[r²SCAN] CaMgHf2N4 (P2/c): net magnetization = 0.00 Bohr magnetons per atom
[r²SCAN] Ta2HfC2 (P6_3mc): formation energy from the elements = -0.79 eV/atom
[r²SCAN] Ti5Mn2Mg3N10 (P-1): volume per atom = 9.9 A^3/atom
[DD-r²SCANH with spin-orbit coupling] InCdPSe (R3m): excess of the smallest direct bandgap over the fundamental bandgap at the DD-r2SCANH level = 0.00 eV
[HSE] Y2Ce2O7 (Fd-3m): computed smallest valence-to-conduction band separation at the same k-point = 3.24 eV
[r²SCAN+rVV10] NaRb2AsCl6 (Fm-3m): elastic shear modulus = 15 GPa, Young's modulus = 37 GPa
[r²SCAN] (010)-oriented Cu2NiLa2 surface (Cmcm), no spin: surface energy per unit area = 0.59 J m-2
[r²SCAN] NbHfO3N (P-1): K0 = 222 GPa
[r²SCAN] Hg4Hf5N4 (R-3m): ΔE vs. competing phases = 63 meV/atom, atomization energy per atom = 5.22 eV/atom, density of states at the Fermi energy = 0.32 per eV per atom
[r²SCAN+U] CrTi23O48 (Pmmm): volume per atom = 10.4 A^3/atom
[RPBE] (110)-oriented NiFe3 surface (P4/mmm), slab: large: adsorption energy of atomic hydrogen at the GGA-RPBE level = -0.49 eV, adsorption energy of atomic nitrogen at the GGA-RPBE level = -0.60 eV, RPBE adsorption energy difference E_ads(H) − E_ads(N) = 0.10 eV
[r²SCAN] BeRu3 (P6_3/mmc): net magnetization = 0.00 Bohr magnetons per atom
[r²SCAN] Tm6YP3S6 (P-31m): theoretical density = 6.06 g/cm^3, ΔE vs. competing phases = 11 meV/atom
[GGA-PBEsol] Sn3Pt2Mg (I-42d): elastic shear modulus = 35 GPa, Young's modulus = 93 GPa
[r²SCAN+rVV10] (010)-oriented Be4Hg15GdAsSe19 surface (P1) (remark: perhaps lowered by a distortion): surface energy per unit area = 0.37 J m-2
[B3LYP] Sn15AcLaBa15O48 (P1), no spin: computed band gap = 2.86 eV